According to ωB97M-V/SMD//B3LYP-D4 with no outer waters, the aqueous [Pt(C$_2$H$_3$O$_2$)(H$_2$O)$_3$]⁺ ion (square planar, singlet, ligand bound by 1 carboxyl O; ligand, in any protonation state: acetate) has a Pt–O(carboxyl) Wiberg bond index of 0.46, a lowest Wiberg index between platinum and an aqua ligand of 0.32 and a WBI_max(Pt–OH₂) of 0.41.